Simulation summary

[PBEsol] wz-GaN:Ca,Hf with 16.7% Ca and 16.7% Hf as percentages of all cation sites, Ga32Ca8Hf8N48 SQS (one configuration), (0001) film strained biaxially by 0%, homogeneous +P to -P or reverse switching through the layered hexagonal structure (remark: the same calculation in r2SCAN+rVV10 missed its lab check; real films switch at far lower fields): homogeneous-switching coercive field from the path's steepest slope, forward = 25.3 MV/cm, intrinsic switching field from the maximum slope of the energy path, backward = 26.1 MV/cm
[LDA] Lu-doped polar orthorhombic HfO2 (Pca2₁) with Lu on 6.25% of cation sites and charge-compensating vacancies on 1.56% of O sites, ε = 0% (biaxial), (001) film, Hf30Lu2O63 SQS supercell, uniform P reversal, oxygen moving across the cation planes via a Pbcm structure (remark: the same calculation in r2SCAN+rVV10 missed its lab check; real films switch at far lower fields): homogeneous-switching coercive field from the path's steepest slope, forward = 20.0 MV/cm, intrinsic switching field from the maximum slope of the energy path, backward = 19.4 MV/cm
[LDA] polar orthorhombic (Pca21) HfO2 with Al on 12.5% of the cation sites and compensating vacancies on 3.12% of the O sites, (111) film at -2% biaxial strain, one quasi-random Hf28Al4O62 cell, uniform polarization reversal with the polar and spacer layers swapping roles (remark: the same calculation in r2SCAN+rVV10 missed its lab check; a more distorted form of the stress-free polar phase is lower; probably an upper bound; real films switch at far lower fields): homogeneous-switching coercive field from the path's steepest slope, forward = 5.8 MV/cm, intrinsic switching field from the maximum slope of the energy path, backward = 8.2 MV/cm
[r²SCAN+rVV10] polar orthorhombic (Pca21) Hf0.5Zr0.5O2 with Ba on 3.12% of the cation sites and compensating vacancies on 1.56% of the O sites, (111) film at 0% biaxial strain, one quasi-random Zr16Hf15BaO63 cell, uniform polarization reversal through the tetragonal structure (remark: this method missed its lab check; real films switch at far lower fields): homogeneous-switching coercive field from the path's steepest slope, forward = 12.3 MV/cm, intrinsic switching field from the maximum slope of the energy path, backward = 5.5 MV/cm